Calculated properties

r²SCAN+SOC run on MoPt5 [P-62m] (remark: doubtful: it includes the strain energy of another functional's geometry) finished: formation energy = -0.16 eV/atom